Calculated properties

Task: estimate the r2SCAN result for Cu3Ce3Sb4 (space group I-43d) (at 600 K).
Answer: median free path of the heat carriers 15 nm, median group velocity vg of the heat carriers 2.3 km/s and median phonon lifetime (heat-carrying modes) 5.2 ps

Task: estimate the HSE06+SOC result for holes in Ca4SbPO (space group I4mm).
Answer: S (900 K, doping 1e+18 cm⁻³) 625 μV/K, S (900 K, doping 1e+19 cm⁻³) 429 μV/K, S (900 K, doping 1e+20 cm⁻³) 247 μV/K and S (900 K, doping 1e+21 cm⁻³) 113 μV/K

Q: What does r²SCAN+rVV10 give for Cr2PtO8 (space group C2/m)?
A: The Pt-projected mean phonon frequency is 190 1/cm, the Cr-projected mean phonon frequency is 437 1/cm and the O-projected mean phonon frequency is 468 1/cm.

Q: What does r²SCAN+SOC give for Sn3In2S7 (space group P21/m) (remark: The undoped crystal's own electrons and holes change the coefficient by 10 μV/K or more up to 10¹⁸ per cm³ at 600 K and up to 10¹⁹ at 900 K, and the second set's often at heavier doping and lower temperature too. Those values hang on the gap, and on giving electrons and holes the same relaxation time. r2SCAN usually makes a gap too narrow. HSE06 gives these bands a gap of 1.02 eV)?
A: The ratio of electrical conductivity to relaxation time at 600 K without doping is 0.0094 ×10¹⁸ per Ω m s and the ratio of electrical conductivity to relaxation time at 900 K without doping is 0.13 ×10¹⁸ per Ω m s.